Calculations on Tl$_{4}$O$_{4}$C (space group P2$_{1}$/m, #11) with DFT (r2SCAN) yield an E$_{form}$ of -1.01 eV/atom.